DFT results

At the r2SCAN meta-GGA level, ScAg4 [I4/m] shows a formation energy per atom of -0.19 eV atom⁻¹.